First-principles data

compound & case & functional & remark & result \\
\hline
gas-phase reaction YCl2I → YCl2 + I & - & ωB97M(2)//PBE0-D3(BJ) & not checked against measurements & bond dissociation enthalpy at 298 K 367.2 kJ/mol \\
gas-phase reaction BrF3 → BrF2 + F & - & PBE0-D3(BJ) & not checked against measurements & bond dissociation enthalpy at 298 K 226.2 kJ/mol; reaction entropy at 298 K and 1 bar 140 J/(mol K) \\
gas-phase reaction Fe(CO)4(OH2) → Fe(CO)3(OH2) + CO & - & CCSD(T)//PBE0-D3(BJ) & a ground state's spin is unsure; a large T1 diagnostic; the program warned about an electronic state & bond dissociation enthalpy at 298 K 121.7 kJ/mol \\
gas-phase reaction Sc(thd)3 → Sc(thd)2 + thd & thd: 2,2,6,6-tetramethyl-3,5-heptanedionato & ωB97M(2)//PBE0-D3(BJ) & not checked against measurements; the functionals disagree widely & bond dissociation enthalpy at 298 K 524.9 kJ/mol \\
gas-phase reaction BCl3(OMe2) → BCl3 + Me2O & - & PBE0-D3(BJ) & this method missed its lab check & bond dissociation enthalpy at 298 K 48.0 kJ/mol; reaction entropy at 298 K and 1 bar 162 J/(mol K) \\
gas-phase reaction GeH3(NEtMe) → GeH3 + NEtMe & - & PBE0-D3(BJ) & not checked against measurements & bond dissociation enthalpy at 298 K 278.5 kJ/mol; reaction entropy at 298 K and 1 bar 173 J/(mol K) \\
gas-phase reaction InH3(OMe2) → InH3 + Me2O & - & r2SCAN-D4//PBE0-D3(BJ) & this method missed its lab check & bond dissociation enthalpy at 298 K 58.0 kJ/mol \\
the gas-phase reaction SiH2(NEt2)2 → SiH(NEt2)2 + H & - & PBE0-D3(BJ) & - & bond dissociation enthalpy at 298 K 366.6 kJ/mol; reaction entropy at 298 K and 1 bar 116 J/(mol K) \\
gas-phase reaction LaFCl2 → LaCl2 + F & - & ωB97M-V//PBE0-D3(BJ) & not checked against measurements & bond dissociation enthalpy at 298 K 672.8 kJ/mol; Gibbs energy of reaction at 298 K and 1 bar 637 kJ/mol; Gibbs energy of reaction at 500 K and 1 bar 611 kJ/mol; Gibbs energy of reaction at 700 K and 1 bar 585 kJ/mol \\
gas-phase reaction GeH3(SiH3) → GeH2(SiH3) + H & - & CCSD(T)//PBE0-D3(BJ) & - & bond dissociation enthalpy at 298 K 344.4 kJ/mol \\
the gas-phase reaction Mo(OH)5 → Mo(OH)4 + OH & - & ωB97M-V//PBE0-D3(BJ) & not checked against measurements & bond dissociation enthalpy at 298 K 344.1 kJ/mol; Gibbs energy of reaction at 298 K and 1 bar 292 kJ/mol; Gibbs energy of reaction at 500 K and 1 bar 257 kJ/mol; Gibbs energy of reaction at 700 K and 1 bar 223 kJ/mol \\
gas-phase reaction TeMe(OtBu) → TeMe + OtBu & - & PBE0-D3(BJ) & not checked against measurements; spin-orbit coupling is treated only roughly & bond dissociation enthalpy at 298 K 205.1 kJ/mol; reaction entropy at 298 K and 1 bar 166 J/(mol K) \\
gas-phase reaction SnF(OH)3 → Sn(OH)3 + F & - & CCSD(T)//PBE0-D3(BJ) & - & bond dissociation enthalpy at 298 K 474.4 kJ/mol \\
the gas-phase reaction ReO3Me → ReO3 + Me & - & r2SCAN-D4//PBE0-D3(BJ) & - & bond dissociation enthalpy at 298 K 327.6 kJ/mol \\
gas-phase reaction InCl2(NHtBu) → InCl2 + NHtBu & - & CCSD(T)//PBE0-D3(BJ) & not checked against measurements & bond dissociation enthalpy at 298 K 272.3 kJ/mol \\
gas-phase reaction Hf(OMe)4(PH3) → Hf(OMe)4 + PH3 & - & PBE0-D3(BJ) & not checked against measurements & bond dissociation enthalpy at 298 K 13.6 kJ/mol; reaction entropy at 298 K and 1 bar 113 J/(mol K) \\
gas-phase reaction Nb(NtBu)I3 → Nb(NtBu)I2 + I & - & ωB97M-V//PBE0-D3(BJ) & not checked against measurements; unsure, as CCSD(T) disagrees & bond dissociation enthalpy at 298 K 283.4 kJ/mol; Gibbs energy of reaction at 298 K and 1 bar 234 kJ/mol; Gibbs energy of reaction at 500 K and 1 bar 199 kJ/mol; Gibbs energy of reaction at 700 K and 1 bar 163 kJ/mol \\
the gas-phase reaction HfH(NMe2)3 → HfH(NMe2)2 + NMe2 & - & CCSD(T)//PBE0-D3(BJ) & not checked against measurements & bond dissociation enthalpy at 298 K 420.7 kJ/mol \\
the gas-phase reaction SbH2(SMe) → SbH2 + SMe & - & r2SCAN-D4//PBE0-D3(BJ) & not checked against measurements & bond dissociation enthalpy at 298 K 223.9 kJ/mol \\
the gas-phase reaction Ir(Me-amd)(chd) → Ir(chd) + Me-amd & Me-amd: N,N'-dimethylacetamidinato, chd: 1,3-cyclohexadiene & ωB97M-V//PBE0-D3(BJ) & not checked against measurements & bond dissociation enthalpy at 298 K 477.9 kJ/mol; Gibbs energy of reaction at 298 K and 1 bar 418 kJ/mol; Gibbs energy of reaction at 500 K and 1 bar 374 kJ/mol; Gibbs energy of reaction at 700 K and 1 bar 330 kJ/mol \\
gas-phase reaction SnMeCl3 → SnMeCl2 + Cl & - & CCSD(T)//PBE0-D3(BJ) & - & bond dissociation enthalpy at 298 K 366.8 kJ/mol \\
gas-phase reaction PbMe4 → PbMe3 + Me & - & CCSD(T)//PBE0-D3(BJ) & - & bond dissociation enthalpy at 298 K 240.0 kJ/mol \\
gas-phase reaction ZnCl(NMe2) → ZnCl + NMe2 & - & ωB97M-V//PBE0-D3(BJ) & not checked against measurements & bond dissociation enthalpy at 298 K 275.1 kJ/mol; Gibbs energy of reaction at 298 K and 1 bar 226 kJ/mol; Gibbs energy of reaction at 500 K and 1 bar 192 kJ/mol; Gibbs energy of reaction at 700 K and 1 bar 158 kJ/mol \\
gas-phase reaction Sn(acnac)2 → Sn(acnac) + acnac & acnac: 4-methylamino-3-penten-2-onato & PBE0-D3(BJ) & not checked against measurements & bond dissociation enthalpy at 298 K 307.7 kJ/mol; reaction entropy at 298 K and 1 bar 239 J/(mol K) \\